a-In–Ga–Zn–O with cation ratio In:Ga:Zn = 3:1:2, 36 In atoms, defect-free, quenched sample 4 by r2SCAN (remark: not checked against measurements; a learned potential made the glass) => one-sigma scatter of initial-state 1s BE shifts among In atoms 0.29 eV, lowest initial-state In 1s core-level shift (CLS) with respect to the mean binding energy -0.55 eV, maximum ΔEB(In 1s) (initial-state, relative to the atoms' mean) 0.57 eV